Q: What does DSH give for orthorhombic ZnGaNO in Pca21?
A: The calculated energy gap is 3.14 eV.

Task: estimate the r2SCAN result for tetragonal Nb4Ag in I4/m.
Answer: calculated energy gap 0.00 eV

Task: estimate the rev-vdW-DF2 result for monoclinic CoPdPt6Ge4 in Pm.
Answer: near-Fermi-level density of states (DOS, window half-width ≈ 0.4 eV) 0.352 states/eV per atom

Task: estimate the TASK result for HfSbTe4 in C2/m (C2/m order with 67% unlike pairs).
Answer: near-Fermi-level density of states (DOS, window half-width ≈ 0.4 eV) 0.382 states/eV per atom

Q: What does HSE06 give for orthorhombic PbGe2Si5 in Pmm2?
A: The calculated energy gap is 0.42 eV.

Task: estimate the r2SCAN+rVV10 result for rhombohedral ordered CGe0.5Si0.5 in R3m (-1% biaxial strain in the (0001) plane).
Answer: ε⊥ (normal to the (0001) plane) 0.135 %

Task: estimate the N12-SX result for C14H24N2NiO15P4 in C2/c (+1% biaxial strain in the (001) plane).
Answer: magnetization M 0.03 μB per atom

Task: estimate the r2SCAN result for trigonal PbHg4S5 in P3m1 (remark: doubtful).
Answer: E_form -0.24 eV per atom